Calculated properties

Formula	Space group	Functional	Formation energy from the elements [eV per atom]
MoWTa	No. 38	PBEsol	-0.12